Within PET-OMAD-S (machine-learned potential), CaAuP (#194) is found to have a polycrystalline shear modulus in the Voigt-Reuss-Hill approximation of 39.49 GPa, an aggregate Young's modulus Y (VRH) of 100.4 GPa, a Poisson's ratio (Voigt–Reuss–Hill average) of 0.271, a speed of sound (longitudinal, polycrystalline) of 4.143 km s⁻¹, a transverse wave speed c<sub>T</sub> in a polycrystalline solid of 2.321 km s⁻¹ and a Debye temperature from elastic wave velocities of 282.2 K.

BeCdSn<sub>2</sub>Bi<sub>4</sub> (#82) was studied in PET-OMAD-S (machine-learned potential), where its polycrystalline shear modulus in the Voigt-Reuss-Hill approximation equals 13.98 GPa, its aggregate Young's modulus Y (VRH) equals 37.49 GPa, its stiffness matrix element C11 equals 50.13 GPa, its stiffness matrix element C12 equals 32.83 GPa, its stiffness matrix element C13 equals 33.75 GPa and its stiffness matrix element C33 equals 53.06 GPa.

Within PET-OMAD-S+D3(BJ) (machine-learned potential), Cd<sub>2</sub>SrWO<sub>6</sub> (#12) is found to have a polycrystalline shear modulus in the Voigt-Reuss-Hill approximation of 52.97 GPa, an aggregate Young's modulus Y (VRH) of 139.5 GPa, a Poisson's ratio (Voigt–Reuss–Hill average) of 0.317, a speed of sound (longitudinal, polycrystalline) of 5.192 km s⁻¹, a transverse wave speed c<sub>T</sub> in a polycrystalline solid of 2.689 km s⁻¹ and a Debye temperature from elastic wave velocities of 377.1 K.

Cd<sub>2</sub>Hg<sub>3</sub>STe<sub>4</sub> (#8) was studied in PET-MAD-S 1.6+D3(BJ) (machine-learned potential), where its polycrystalline shear modulus in the Voigt-Reuss-Hill approximation equals 11.99 GPa, its aggregate Young's modulus Y (VRH) equals 32.90 GPa, its Poisson's ratio (Voigt–Reuss–Hill average) equals 0.371, its speed of sound (longitudinal, polycrystalline) equals 2.903 km s⁻¹, its transverse wave speed c<sub>T</sub> in a polycrystalline solid equals 1.312 km s⁻¹ and its Debye temperature from elastic wave velocities equals 137.9 K.

In<sub>4</sub>NPAs<sub>2</sub> (#82) was studied in DFT-PBEsol, where its polycrystalline shear modulus in the Voigt-Reuss-Hill approximation equals 30.66 GPa, its aggregate Young's modulus Y (VRH) equals 80.55 GPa, its stiffness matrix element C11 equals 100.2 GPa, its stiffness matrix element C12 equals 58.55 GPa, its stiffness matrix element C13 equals 58.77 GPa and its stiffness matrix element C33 equals 96.01 GPa.

LiTiPtAl (#216) was studied in PET-OMat-S (machine-learned potential), where its polycrystalline shear modulus in the Voigt-Reuss-Hill approximation equals 78.69 GPa, its aggregate Young's modulus Y (VRH) equals 197.6 GPa, its stiffness matrix element C11 equals 199.4 GPa, its stiffness matrix element C12 equals 102.1 GPa, its stiffness matrix element C44 equals 108.7 GPa and its Poisson's ratio (Voigt–Reuss–Hill average) equals 0.255.

Within PET-OMAD-S (machine-learned potential), ZrGaTl<sub>2</sub> (#139) is found to have a polycrystalline shear modulus in the Voigt-Reuss-Hill approximation of 44.97 GPa, an aggregate Young's modulus Y (VRH) of 114.7 GPa, a stiffness matrix element C11 of 134.2 GPa, a stiffness matrix element C12 of 84.40 GPa, a stiffness matrix element C13 of 49.01 GPa and a stiffness matrix element C33 of 136.7 GPa.

Within DFT-PBEsol, Tl<sub>7</sub>InS<sub>4</sub> (#156) (remark: doubtful: it relaxed to a cell whose proportions differ from the given one's by over 8%) is found to have a polycrystalline shear modulus in the Voigt-Reuss-Hill approximation of 8.32 GPa, an aggregate Young's modulus Y (VRH) of 22.28 GPa, an ω<sub>max</sub>(Γ) of the simulation cell of 211.1 cm^-1, a ΔH<sub>mix</sub> relative to In<sub>2</sub>S (P-3m1) and Tl<sub>2</sub>S (P-3m1) of -1.129 meV per atom, a Poisson's ratio (Voigt–Reuss–Hill average) of 0.339 and a speed of sound (longitudinal, polycrystalline) of 2.049 km s⁻¹.

Within PET-OMat-S (machine-learned potential), Mn<sub>2</sub>N (dimanganese nitride) (#194) is found to have a polycrystalline shear modulus in the Voigt-Reuss-Hill approximation of 188.8 GPa, an aggregate Young's modulus Y (VRH) of 479.8 GPa, a stiffness matrix element C11 of 609.9 GPa, a stiffness matrix element C12 of 198.0 GPa, a stiffness matrix element C13 of 212.8 GPa and a stiffness matrix element C33 of 669.0 GPa.

Within PET-OMat-S (machine-learned potential), HfZrLiZn (#99) is found to have a polycrystalline shear modulus in the Voigt-Reuss-Hill approximation of 26.41 GPa, an aggregate Young's modulus Y (VRH) of 71.21 GPa, a stiffness matrix element C11 of 89.40 GPa, a stiffness matrix element C12 of 72.67 GPa, a stiffness matrix element C13 of 72.34 GPa and a stiffness matrix element C33 of 88.94 GPa.

Within PET-OMAD-S (machine-learned potential), GaB<sub>3</sub>AsBi<sub>3</sub> (#8) is found to have a polycrystalline shear modulus in the Voigt-Reuss-Hill approximation of 43.78 GPa, an aggregate Young's modulus Y (VRH) of 109.7 GPa, an ω<sub>max</sub>(Γ) of the simulation cell of 575.3 cm^-1, a ΔH<sub>mix</sub> relative to Ga<sub>4</sub>AsBi<sub>3</sub> (I-42m) and B<sub>4</sub>AsBi<sub>3</sub> (I-42m) of 69.10 meV per atom, a Poisson's ratio (Voigt–Reuss–Hill average) of 0.253 and a speed of sound (longitudinal, polycrystalline) of 4.054 km s⁻¹.

Within PET-OMAD-S (machine-learned potential), MgCd<sub>3</sub>Se<sub>2</sub>Te<sub>2</sub> (#35) is found to have a polycrystalline shear modulus in the Voigt-Reuss-Hill approximation of 13.00 GPa, an aggregate Young's modulus Y (VRH) of 35.45 GPa, a Poisson's ratio (Voigt–Reuss–Hill average) of 0.364, a speed of sound (longitudinal, polycrystalline) of 3.407 km s⁻¹, a transverse wave speed c<sub>T</sub> in a polycrystalline solid of 1.575 km s⁻¹ and a Debye temperature from elastic wave velocities of 168.7 K.

Within PET-OMAD-S (machine-learned potential), TiRu2Si (Fm-3m) is found to have a polycrystalline shear modulus in the Voigt-Reuss-Hill approximation of 137.5 GPa, an aggregate Young's modulus Y (VRH) of 346.8 GPa, a stiffness matrix element C11 of 454.5 GPa, a stiffness matrix element C12 of 135.9 GPa, a stiffness matrix element C44 of 124.6 GPa and a Poisson's ratio (Voigt–Reuss–Hill average) of 0.261.

Within PET-OMat-S (machine-learned potential), NbRh<sub>2</sub>Al<sub>3</sub> (#123) is found to have a polycrystalline shear modulus in the Voigt-Reuss-Hill approximation of 85.88 GPa, an aggregate Young's modulus Y (VRH) of 220.0 GPa, a stiffness matrix element C11 of 290.0 GPa, a stiffness matrix element C12 of 94.56 GPa, a stiffness matrix element C13 of 127.5 GPa and a stiffness matrix element C33 of 230.2 GPa.

Lu<sub>2</sub>YAlO<sub>6</sub> (#148) was studied in PET-OMAD-S (machine-learned potential), where its polycrystalline shear modulus in the Voigt-Reuss-Hill approximation equals 66.86 GPa, its aggregate Young's modulus Y (VRH) equals 172.0 GPa, its stiffness matrix element C11 equals 279.6 GPa, its stiffness matrix element C12 equals 127.4 GPa, its stiffness matrix element C13 equals 64.80 GPa and its stiffness matrix element C33 equals 181.9 GPa.

Within PET-OMat-S (machine-learned potential), VNb<sub>5</sub>N<sub>6</sub> (#189) is found to have a polycrystalline shear modulus in the Voigt-Reuss-Hill approximation of 169.1 GPa, an aggregate Young's modulus Y (VRH) of 431.7 GPa, a stiffness matrix element C11 of 535.9 GPa, a stiffness matrix element C12 of 226.1 GPa, a stiffness matrix element C13 of 192.6 GPa and a stiffness matrix element C33 of 605.8 GPa.

MgAgGaTe<sub>3</sub> (#8) was studied in PET-MAD-S 1.6 (machine-learned potential), where its polycrystalline shear modulus in the Voigt-Reuss-Hill approximation equals 14.65 GPa, its aggregate Young's modulus Y (VRH) equals 39.30 GPa, its Poisson's ratio (Voigt–Reuss–Hill average) equals 0.341, its speed of sound (longitudinal, polycrystalline) equals 3.454 km s⁻¹, its transverse wave speed c<sub>T</sub> in a polycrystalline solid equals 1.696 km s⁻¹ and its Debye temperature from elastic wave velocities equals 179.0 K.

LiLuS<sub>2</sub> (#141) was studied in PET-MAD-S 1.6+D3(BJ) (machine-learned potential), where its polycrystalline shear modulus in the Voigt-Reuss-Hill approximation equals 46.45 GPa, its aggregate Young's modulus Y (VRH) equals 111.0 GPa, its stiffness matrix element C11 equals 176.5 GPa, its stiffness matrix element C12 equals 30.14 GPa, its stiffness matrix element C13 equals 22.17 GPa and its stiffness matrix element C33 equals 81.69 GPa.

MgS2O6 (R3) was studied in SevenNet-0+D3(BJ) (machine-learned potential), where its polycrystalline shear modulus in the Voigt-Reuss-Hill approximation equals 13.14 GPa, its aggregate Young's modulus Y (VRH) equals 32.42 GPa, its stiffness matrix element C11 equals 66.43 GPa, its stiffness matrix element C12 equals 10.89 GPa, its stiffness matrix element C13 equals 2.12 GPa and its stiffness matrix element C33 equals 32.80 GPa.

Pd<sub>7</sub>Zn (#225) was studied in PET-OMAD-S (machine-learned potential), where its polycrystalline shear modulus in the Voigt-Reuss-Hill approximation equals 46.77 GPa, its aggregate Young's modulus Y (VRH) equals 129.3 GPa, its stiffness matrix element C11 equals 212.7 GPa, its stiffness matrix element C12 equals 168.3 GPa, its stiffness matrix element C44 equals 76.56 GPa and its Poisson's ratio (Voigt–Reuss–Hill average) equals 0.382.

Within PET-MAD-S 1.6 (machine-learned potential), TiMoSi<sub>2</sub> (#25) is found to have a polycrystalline shear modulus in the Voigt-Reuss-Hill approximation of 81.13 GPa, an aggregate Young's modulus Y (VRH) of 208.5 GPa, a Poisson's ratio (Voigt–Reuss–Hill average) of 0.285, a speed of sound (longitudinal, polycrystalline) of 6.868 km s⁻¹, a transverse wave speed c<sub>T</sub> in a polycrystalline solid of 3.766 km s⁻¹ and a Debye temperature from elastic wave velocities of 512.5 K.

Y<sub>3</sub>RuNi<sub>2</sub> (#123) was studied in SevenNet-0 (machine-learned potential), where its polycrystalline shear modulus in the Voigt-Reuss-Hill approximation equals 23.33 GPa, its aggregate Young's modulus Y (VRH) equals 64.96 GPa, its stiffness matrix element C11 equals 153.5 GPa, its stiffness matrix element C12 equals 78.81 GPa, its stiffness matrix element C13 equals 75.96 GPa and its stiffness matrix element C33 equals 137.2 GPa.

NiCu<sub>2</sub>Al (#123) was studied in SevenNet-l3i5 (machine-learned potential), where its polycrystalline shear modulus in the Voigt-Reuss-Hill approximation equals 47.25 GPa, its aggregate Young's modulus Y (VRH) equals 128.4 GPa, its stiffness matrix element C11 equals 179.2 GPa, its stiffness matrix element C12 equals 145.3 GPa, its stiffness matrix element C13 equals 128.3 GPa and its stiffness matrix element C33 equals 202.6 GPa.

HfTa2V3N6 (P-6m2) was studied in PET-OMat-S (machine-learned potential), where its polycrystalline shear modulus in the Voigt-Reuss-Hill approximation equals 136.1 GPa, its aggregate Young's modulus Y (VRH) equals 354.7 GPa, its stiffness matrix element C11 equals 519.0 GPa, its stiffness matrix element C12 equals 161.9 GPa, its stiffness matrix element C13 equals 193.8 GPa and its stiffness matrix element C33 equals 572.8 GPa.